| formula | space group | method | remark | mean electron effective mass [electron masses] |
|---|---|---|---|---|
| ordered Mg0.2Zn0.8S | R-3m, #166 | mBEEF | - | 0.25 |
| BaWF6 | R-3m | r2SCAN meta-GGA | doubtful: the gap is so narrow that the bands may be inverted | 7.03 |
| CsF6Fe | R-3m, #166 | PBEsol+SOC | doubtful | 8.75 |
| ordered MgSe0.125Te0.875 | P3m1, #156 | r2SCAN+rVV10 | - | 0.29 |
| P2Se3 | P-3m1 | HSE06+D3(BJ) | doubtful | 0.10 |
| Ba4O3F2 | C2/m | HLE17 | - | 0.83 |
| CaCdSi2N4 | I-4 | HLE17 | - | 0.34 |
| F2O6P2Te | P-3, #147 | r2SCAN+D4 | - | 1.17 |